Calculated properties

[PET-OMAD] calcite-type aluminum orthoborate: (∂P/∂T)_V at 300 K (MLIP) = 3.69 MPa/K
[r2SCAN+rVV10] Au2 Na1 Rb1 Te2 in No. 51: magnetization M = 0.0 μB per atom
[r2SCAN] Be8 Si4 Te3 Zr9 in No. 189: shear modulus μ = 101 GPa, modulus of elasticity = 238 GPa
[r2SCAN+rVV10] ScBe2CN in P3m1: bulk elastic modulus = 203 GPa